DFT results

With a learned potential (on structures that it relaxed and DFT didn't), we obtain for ferric oxide [Pbcn] (ion: H, by: interstitial, directions: 1) a MLFF-predicted migration energy Em of H_i along the easiest route of 0.18 eV. Calculations on MgTi3V2Si2O16 [C2/m] (ion: H, by: interstitial, directions: 1) with a learned potential (on structures that it relaxed and DFT didn't) yield a MLFF-predicted migration energy Em of H_i along the easiest route of 0.06 eV. With a learned potential (on structures that it relaxed and DFT didn't), we obtain for ferric arsenate [Cmcm] (ion: H, by: interstitial, directions: 1) a MLFF-predicted migration energy Em of H_i along the easiest route of 0.14 eV. With a learned potential (on structures that it relaxed and DFT didn't), we obtain for FeMgLaBaO₅ [P4mm] (ion: H, by: interstitial, directions: 1) a MLFF-predicted migration energy Em of H_i along the easiest route of 0.24 eV. With a learned potential (on structures that it relaxed and DFT didn't), we obtain for pyrochlore lanthanum dititanate (ion: H, by: interstitial, directions: 1) a MLFF-predicted migration energy Em of H_i along the easiest route of 0.74 eV. With a learned potential (on structures that it relaxed and DFT didn't), we obtain for NaGeTaO₅ [C2/c] (ion: H, by: interstitial, directions: 1) a MLFF-predicted migration energy Em of H_i along the easiest route of 0.90 eV. With a learned potential (on structures that it relaxed and DFT didn't), we obtain for orthorhombic perovskite lanthanum yttrium oxide (ion: H, by: interstitial, directions: 1) a MLFF-predicted migration energy Em of H_i along the easiest route of 0.42 eV. Calculations on ScGaSiO5 [Pnma] (ion: H, by: interstitial, directions: 1) with a learned potential (on structures that it relaxed and DFT didn't) yield a MLFF-predicted migration energy Em of H_i along the easiest route of 0.16 eV.